First-principles data

4H-silicon carbide, nearest-neighbor B_Si–Mg_Si pair, 4H, q = -2, C1 defect symmetry / PBEsol at r2SCAN's lattice / length of the shortest B–C bond at the defect center: 1.656 Å